Calculated properties

formula & symmetry & functional & remark & mixing enthalpy with respect to Pnma Ta$_2$N$_3$ and Pnma Nb$_2$N$_3$ [meV/atom] \\
\hline
ordered Ta$_{0.25}$Nb$_{1.75}$N$_3$ & Pm & GAM & doubtful: it includes the strain energy of another functional's geometry & -1.033 \\